Within vdW-DF2, a (010)-oriented surface of Ti<sub>3</sub>Ru<sub>3</sub>Ni<sub>2</sub>Al<sub>2</sub> (space group Amm2, orthorhombic) (thickness t = 8.3 Å) is found to have a work function of 4.75 eV.

Within HSE06, the (110) surface of Nb2WMo (space group P4/mmm) (4.5 Å film) is found to have a work function of 4.48 eV.